Simulation summary

transition-state theory on optB88-vdW//r²SCAN+rVV10 run on methylated amorphous SiO2 with 2.8 × 10¹⁴ Si-CH3/cm² and 1.4 × 10¹⁴ OH/cm² (SiOCH model), reaction O-H* + HBpin → O-B(pin)* + H2 (HBpin = pinacolborane), 1.45 nm² cell, gas at 10 Pa (remark: r2SCAN+rVV10 missed its lab check on sticking probabilities; one patch of a glass that a learned potential made; the slab may have a lower form) finished: log10 of the net rate per site in s⁻¹, ignoring competing reactions (150 °C) = -10.3, log10 of the net rate per site in s⁻¹, ignoring competing reactions (250 °C) = -8.5, log10 of the net rate per site in s⁻¹, ignoring competing reactions (350 °C) = -7.2, log10 of the net rate per site in s⁻¹, ignoring competing reactions (450 °C) = -6.3